Calculated properties

Al$_2$Nb (Pmmn) / HISS / density of states within about 0.2 eV of the Fermi level: 0.404 states/eV per atom
InAlPSb (R3m), +2.4% uniaxial strain along [1-100] / DFT-PBEsol (remark: doubtful: differences from other cells or methods may come from unequal k-meshes, smearings or other settings; without LO-TO splitting) / highest zone-center phonon frequency: 418 cm⁻¹
SbNO (I2$_1$2$_1$2$_1$) / hybrid DFT (HSE06) / density: 4.088 g/cm³ / mean distance to the nearest neighbour: 1.927 Å / lattice constant a: 5.357 Å / lattice constant b: 5.831 Å / lattice constant c: 7.893 Å / mean distance from the Sb site to its 4 nearest neighbours: 1.928 Å
AsN2F5 (Immm) / DFT (LDA) (remark: doubtful: it includes the strain energy of another functional's geometry) / formation energy: -1.63 eV per atom
ZrTi2Pd3Si3 (P3m1) / DFT (r2SCAN) / volume: 17.3 Å³ per atom
PdSr$_3$Ba (Pm$\bar{3}$m) / DFT-PBEsol / density of states within about 0.2 eV of the Fermi level: 0.802 states/eV per atom / shear modulus (Hill average): 11.21 GPa / Young's modulus (Hill average): 28.42 GPa / elastic constant C11: 38.67 GPa / elastic constant C12: 11.20 GPa / elastic constant C44: 9.79 GPa
CdZnBa$_3$Sb$_4$ (Cm) / hybrid DFT (HSE06) / volume: 34.5 Å³ per atom
VHf$_2$C (P6$_3$/mmc) / DFT-PBEsol / lowest optical phonon at the zone centre (negative if imaginary): 32.93 cm⁻¹
TiWNbC$_3$ (Amm2) / PET-MAD-S 1.6 (machine-learned potential) (remark: without LO-TO splitting) / highest zone-center phonon frequency: 637 cm⁻¹
Au$_2$Rb$_5$CsBr$_4$ (C2/m), (001)-plane biaxial strain: -1.5% / DFT-PBEsol / energy relative to the unstrained cell: 0.879 meV/atom / mean in-plane stress, positive in tension: -0.230 GPa
Zn$_3$Pt$_2$Y (Imm2) / r²SCAN+SOC / volume: 16.7 Å³ per atom
Ba$_2$GeO$_4$ (barium orthogermanate) (Ama2) / mBEEF / volume: 18.2 Å³ per atom
α-tantalum / hybrid DFT (HSE06) / density of states within about 0.2 eV of the Fermi level: 1.065 states/eV per atom / mean Fermi velocity: 7.097 10⁵ m/s
AlIn$_3$P$_2$As$_2$ (R3m) / GFN1-xTB (tight binding) / volume: 25.2 Å³ per atom
AgMg2AlO4 (I-42m) / DFT-PBEsol / elastic Debye temperature: 447.6 K
Pt$_3$ZnY$_2$ (R$\bar{3}$m) / PET-OMat-S (machine-learned potential) (remark: without LO-TO splitting) / highest zone-center phonon frequency: 241 cm⁻¹
Al$_4$IrTi (Cmmm) / HISS+SOC / calculated band gap: 0.00 eV
Li$_2$KP (R3m) / DFT (r2SCAN) / formation energy: -0.65 eV per atom
Ti2TaCu3 (Pmmm) / MACE-MPA-0 (machine-learned potential) / formation energy: 0.00 eV per atom
Ba2BeAs2 (Cmc21) / HSEsol / volume: 29.7 Å³ per atom
MgAg2TiSe4 (I-4) / TASK / hole mass (harmonic mean over directions): 1.016 m_e
delafossite silver gallium oxide (R$\bar{3}$m) / PBEsol on HSE06 bands + SOC / electron mobility at 300 K (mean over directions): 245.9 cm²/(V s) / electron mobility at 300 K (in the basal plane): 192.7 cm²/(V s) / electron mobility at 300 K (along c): 352.3 cm²/(V s) / hole mobility at 300 K (mean over directions): 27.96 cm²/(V s) / hole mobility at 300 K (in the basal plane): 28.85 cm²/(V s) / hole mobility at 300 K (along c): 26.19 cm²/(V s)
In$_6$N$_3$PAs$_2$ (P31m), at 6 gigapascals / OFR2 / density of states within about 0.4 eV of the Fermi level: 0.137 states/eV per atom
CuCa$_2$SrN (P4/mmm) / DFT-PBEsol / density of states within about 0.2 eV of the Fermi level: 0.576 states/eV per atom / shear modulus (Hill average): 28.71 GPa / Young's modulus (Hill average): 71.91 GPa / elastic constant C11: 105.4 GPa / elastic constant C12: 23.62 GPa / elastic constant C13: 22.81 GPa
Zr2Fe (I4/mcm) / HISS / density of states within about 0.4 eV of the Fermi level: 0.671 states/eV per atom / highest zone-centre vibration of the computed cell: 273.7 cm⁻¹
Rb2AcYSe4 (P2/m) / hybrid DFT (HSE06) / calculated band gap: 2.98 eV
Sn$_2$TiZr$_5$ (I4/mmm), shear strain of +3% between the [001] and [110] directions / PET-OMat-S (machine-learned potential) / lowest optical phonon at the zone centre (negative if imaginary): 57.79 cm⁻¹
SnGeSi$_4$ (I$\bar{4}$m2), shear strain of +2.4% between the [110] and [001] directions / WC / energy relative to the unstrained cell: 2.461 meV/atom / shear stress: 1.421 GPa
SiC (silicon carbide) (P$\bar{6}$m2), at 2 gigapascals / PBEsol on HSE06 bands + SOC / electron mobility at 300 K (mean over directions): 269.2 cm²/(V s) / electron mobility at 300 K (in the basal plane): 347.6 cm²/(V s) / electron mobility at 300 K (along c): 112.5 cm²/(V s) / hole mobility at 300 K (mean over directions): 83.01 cm²/(V s) / hole mobility at 300 K (in the basal plane): 98.84 cm²/(V s) / hole mobility at 300 K (along c): 51.36 cm²/(V s) [expt.: SiC (4H): hole mobility = 120 cm²/(V s) (298 K, low field, doping below 1e15 cm-3); SiC (4H, P63mc): hole mobility = 115 cm²/(V s) (along c, 298 K, light doping, 1e14 cm-3); SiC (4H, P63mc) at ambient pressure: electron mobility = 1000 cm²/(V s) (bulk mobility), electron mobility = 0.1 m²/(V s) (along c), hole mobility = 120 cm²/(V s) (in the basal plane, 298 K); SiC (6H, P63mc) at ambient pressure: electron mobility = 400 cm²/(V s) (in the basal plane)]
Ir$_2$CoScB$_2$ (Cccm) / DFT-PBEsol / volume: 11.9 Å³ per atom
In2ScAl2N5 (R3m), on the lattice of In2GaAl2N5 / DFT (r2SCAN) / lowest optical phonon at the zone centre (negative if imaginary): 53.81 cm⁻¹ / mean electronic relative permittivity: 5.632 / long-wavelength refractive index (mean over directions): 2.373
Mg$_2$CaS$_3$ (Immm) / hybrid DFT (HSE06) / calculated smallest direct gap: 4.165 eV